DFT results

formula & symmetry & system & method & remark & result & experiment \\
\hline
LaAu$_{2}$SbAs & P4/nmm & - & r2SCAN+SOC & - & average DOS within approximately ±0.2 eV of the Fermi level 0.306 states/eV per atom & - \\
Heusler MnCo2Si & Fm-3m & -0.8% biaxial strain in the (001) plane & PET-OMat-S (machine-learned potential) & - & total energy per atom referenced to zero strain 1.085 meV/atom; avg. in-plane stress (+ = tension) -1.864 GPa & - \\
TaW$_{2}$Mo$_{3}$ & I4/mmm & - & GGA-PBEsol & - & average volume per atom 16 Å3/atom & - \\
ZnTa2O6 & P42/mnm & - & MACE-MPA-0 (machine-learned potential) & without LO-TO splitting & highest optical phonon frequency at Γ 854 cm^-1 & - \\
brownmillerite dicalcium aluminate & - & at 8 GPa & HSE06 & - & distance from O to its farthest first-shell neighbor 1.864 Å; change in cell volume -4.582 % & - \\
rock salt strontia & Fm$\bar{3}$m & biaxial ε$_{∥}$ = +1%, (110) plane & DD-r2SCANH & - & theoretical E$_{g}$ 5.8 eV & unstrained SrO (Fm-3m): band gap 5.8 eV \\
BaSrCrSnO$_{6}$ & F$\bar{4}$3m & biaxial ε$_{∥}$ = -3%, (001) plane & MS0 & - & maximum atom-resolved spin moment 1.855 μ_B & - \\
SrCa$_{3}$Cu$_{4}$ & P3m1 & +2% strain along [1$\bar{1}$00], no Poisson relaxation & BEEF-vdW & - & theoretical E$_{g}$ 0.0 eV & - \\
Ti$_{2}$N$_{2}$Se & P$\bar{3}$m1 & - & MACE-MPA-0 (machine-learned potential) & - & bulk modulus B$_{0}$ 137 GPa & - \\
ZrTaN$_{2}$ & Pmma & - & GGA-PBEsol & - & ΔE$_{f}$ -1.5 eV atom⁻¹ & - \\
V$_{2}$GaB & P6$_{3}$/mmc & - & HSE06 & without LO-TO splitting & highest optical phonon frequency at Γ 714 cm^-1 & - \\
NbS & P4/nmm & - & HSE06 & doubtful: it includes the strain energy of another functional's geometry & ΔE$_{f}$ -0.9 eV atom⁻¹ & - \\